Simulation summary

Within ωB97M-V//ωB97X-D3(BJ), the gas-phase Cl-loss channel [SiCl(OH)2]⁺ → [Si(OH)2]⁺ + Cl (remark: not checked against measurements) is found to have a fragmentation energy at 0 K of 4.68 eV. the gas-phase dissociation InMe2(SiCl3)⁺ → InMe(SiCl3)⁺ + CH3 was studied in ωB97M-V//ωB97X-D3(BJ) (remark: not checked against measurements), where its fragmentation energy at 0 K equals 0.78 eV.